DFT results

r2SCAN+rVV10 gives the potassium cadmium zinc phosphide K2CdZnP2 (No. 25) a total magnetic moment per atom of 0.00 μB/atom. DFT-r2SCAN predicts that Be5O4F2 (Amm2) has a theoretical band gap of 6.19 eV. DFT-r2SCAN predicts that AlBeAsTe (No. 160) has a theoretical smallest valence-to-conduction band separation at the same k-point of 2.47 eV. DFT-r2SCAN gives the yttrium scandium zirconium nitride YSc2Zr2N5 (No. 12) a relative width of the superconducting gap distribution on the Fermi surface in r2SCAN, with any spin-orbit coupling correction of 98 %, a clean-limit London penetration depth (r2SCAN, with any spin-orbit correction) of 43 nm, an intrinsic coherence length ξ0 (r²SCAN, SOC-corrected where applicable) of 839 nm, an electron–phonon coupling constant times mean square phonon energy (r2SCAN, including any spin–orbit correction) of 858 meV² and an Allen–Dynes logarithmic average frequency of 38.9 meV. DFT-r2SCAN gives the (101) surface of NaCa2Zn4N4F (P21/m) a surface energy per unit area of 0.81 J/m^2. DFT-r2SCAN predicts that the lithium nickel oxide LiNi7O8 (No. 65) (remark: the magnetic order is undecided) has a maximum on-site magnetic moment of 1.59 μ_B, a magnetic polarization J of 0.08 T and an energy change from FM to the most stable non-FM ordering of -135 meV per magnetic atom. DFT-HSE06 predicts that the magnesium telluride MgTe (No. 216) (temperature: 300) has a κL along the highest-κL direction (BTE, HSE06, 300 K) of 17.78 W m-1 K-1, a mean phonon thermal conductivity κph at 300 K for isotopically pure material (Boltzmann transport, HSE06) of 18.73 W m-1 K-1, a relative weight of the four-phonon channel in the scattering of phonons that carry heat, from HSE06-based Boltzmann transport at 300 K of 19.2 %, a thermal-conductivity-weighted median phonon mean free path at 300 K from HSE06 BTE calculations of 142.9 nm, a phonon thermal conductivity along a at 300 K from the BTE with HSE06 force constants of 17.78 W m-1 K-1 and a HSE06-BTE κl ∥ b at 300 K of 17.78 W m-1 K-1. DFT-r2SCAN predicts that the titanium nickel boride Ti3Ni20B6 (No. 225) has a total magnetic moment per atom of 0.00 μB/atom. DFT-r2SCAN predicts that intermetallic Zr3RuOs2 (No. 164) has a r2SCAN resistivity of a square wire of width 8 nm at 300 K of 28.5 μΩ cm. DFT-r2SCAN predicts that the sodium barium gallium nitride NaBaGa3N4 (No. 10) has a D_calc of 5.74 g cm⁻³ and a cohesive energy per atom of 3.94 eV per atom. DFT-r2SCAN gives BiCuSn2Se4 (R3m) a formation energy of -0.34 eV per atom. DFT-r2SCAN gives intermetallic Fe5Ga (No. 65) a bulk modulus K of 150 GPa.